Crystal & Symmetry & System & Method & Remark & E_f [eV] \\
\hline
chalcopyrite ZnGeAs2 & I-42d, No. 122 & neutral Ge vacancy (V_Ge), 32-atom cell, from the pure elements & DFT (PBE) & doubtful: it includes the strain energy of another functional's geometry & 2.42 \\
PtTl2 & I4/mcm, No. 140 & neutral interstitial H (H_i), 24-atom cell, Tl-rich & DFT (PBE) & - & 0.36 \\
WTiMo2Te8 & P3m1, No. 156 & neutral Te vacancy (V_Te) (site 8 of 8), 36-atom cell, from the pure elements & rev-vdW-DF2 & - & 2.51 \\
GaAl4As5 & Cm, No. 8 & neutral As vacancy (V_As) (site 2 of 5), 30-atom cell, from the pure elements & MACE-MPA-0 (machine-learned potential) & - & 3.21 \\
In2AlN3 & P3m1 & neutral In vacancy (site 3 of 4), 36-atom cell, from the pure elements & PBEsol+D3 & doubtful: it includes the strain energy of another functional's geometry & 6.60 \\
InGaS3 & R3c & neutral In vacancy, 30-atom cell, from the pure elements & r2SCAN meta-GGA & doubtful: it includes the strain energy of another functional's geometry & 5.69 \\
YScTa2O8 & P2, No. 3 & neutral O vacancy (V_O) (next to 1 Sc, 1 Ta and 1 Y), 24-atom cell, from the pure elements & DFT-LDA & doubtful: it includes the strain energy of another functional's geometry & 7.44 \\
LiPd2Sn & Fm-3m, No. 225 & neutral Pd vacancy (V_Pd), 32-atom cell, from the pure elements & PET-MAD-S 1.6 (machine-learned potential) & - & 1.03 \\
Zr3SiO8 & P-43m, No. 215 & neutral Zr vacancy (V_Zr), 48-atom cell, from the pure elements & r2SCAN meta-GGA & - & 16.68 \\
In2AlAs3 & I-4m2, No. 119 & neutral As vacancy (V_As) (next to 4 In), 30-atom cell, from the pure elements & MACE-MPA-0 (machine-learned potential) & - & 1.83 \\
NiAs-type NiBi & P63/mmc, No. 194 & neutral Bi-on-Ni antisite (Bi_Ni), 32-atom cell, Ni-rich & DFT (PBEsol) & - & 2.44 \\
Ge3Si & P3m1, No. 156 & neutral Ge vacancy (V_Ge) (site 4 of 9), 36-atom cell, Ge-rich & DFT (PBE) & doubtful & 2.23 \\
MnP-type PtSi & - & neutral native Pt interstitial (Pt_i), 32-atom cell, Si-rich & SCAN & doubtful: it includes the strain energy of another functional's geometry & 2.40 \\
LaY2LuO6 & P3m1, No. 156 & neutral native Lu interstitial (Lu_i), 30-atom cell, from the pure elements & r2SCAN meta-GGA & - & 4.45 \\
WMoS3Se & P3m1 & neutral Li interstitial, 24-atom cell, from the pure elements & DFT-LDA & doubtful: it includes the strain energy of another functional's geometry & -0.69 \\
Al2Se2ClBr & Pmm2, No. 25 & neutral Al vacancy (V_Al) (next to 2 Cl and 4 Se), under -1.2% of biaxial strain in the (001) plane (on the ordered crystal's own axes), 24-atom cell, from the pure elements & MACE-MPA-0+D3(BJ) (machine-learned potential) & - & 3.03 \\
InAlN2 & P3m1, No. 156 & neutral N vacancy (V_N) (next to 1 Al and 3 In), 36-atom cell, from the pure elements & WC & doubtful: it includes the strain energy of another functional's geometry & 2.20 \\
NbWS2Se2 & P-6m2 & neutral W-on-Nb antisite, 24-atom cell, from the pure elements & PBE+D3(BJ) & - & 0.68 \\
Ge3N4 & I-43d, No. 220 & neutral native Ge interstitial (Ge_i), 28-atom cell, N-rich & r2SCAN meta-GGA & doubtful: it includes the strain energy of another functional's geometry & 8.73 \\
In2GaAlSb4 & P-4m2, No. 115 & neutral Sb-on-Ga antisite (Sb_Ga), 32-atom cell, from the pure elements & r2SCAN meta-GGA & doubtful: it includes the strain energy of another functional's geometry & 1.17 \\
Sn2Si4CGe5 & P1 & neutral Sn interstitial, 24-atom cell, from the pure elements & DFT (PBE) & - & 2.35 \\
Al3InPAs3 & Pm, No. 6 & neutral Al-on-In antisite (Al_In), 32-atom cell, from the pure elements & DFT (PBEsol) & - & -0.66 \\
InS & C2/m, No. 12 & neutral native S interstitial (S_i), under +1% of biaxial strain in the (001) plane, 36-atom cell, In-rich & r2SCAN+rVV10 & doubtful: it includes the strain energy of another functional's geometry & 2.31 \\
θ-Al2O3 & C2/m & neutral O interstitial, 30-atom cell, O-rich & DFT (PBEsol) & - & 2.03 \\
Ga3Sb2As & Imm2 & neutral Sb interstitial, 30-atom cell, from the pure elements & r2SCAN meta-GGA & - & 3.43 \\
Ni3S4 & Fd-3m, No. 227 & neutral S vacancy (V_S), 28-atom cell, Ni-rich & PET-OMat-S (machine-learned potential) & - & 0.73 \\
ZrTa4C5 & R-3m, No. 166 & neutral C vacancy (V_C) (site 2 of 3), 40-atom cell, from the pure elements & PET-MAD-S 1.6 (machine-learned potential) & - & 1.25 \\
HfTiO4 & Pc & neutral Ti vacancy, 24-atom cell, from the pure elements & SevenNet-0 (machine-learned potential) & doubtful: it relaxed to a cell whose proportions differ from the given one's by over 8% & 14.89 \\
AlGa3PAs2Sb & P1 & neutral P interstitial, 32-atom cell, from the pure elements & PET-OMat-S (machine-learned potential) & - & 2.17 \\
MoTiSe2Te2 & P3m1, No. 156 & neutral Te-on-Ti antisite (Te_Ti), 24-atom cell, from the pure elements & r2SCAN+D3(BJ) & - & 4.16 \\
BiSbTe3 & P1, No. 1 & neutral Te vacancy (V_Te) (site 9 of 9), 30-atom cell, from the pure elements & r2SCAN+D3(BJ) & doubtful: it includes the strain energy of another functional's geometry & 1.53 \\
Li3Co2VO6 & C2/m, No. 12 & neutral O vacancy (Vac_O) (next to 1 Co, 3 Li and 2 V), 24-atom cell, from the pure elements & DFT (PBEsol) & - & 4.37 \\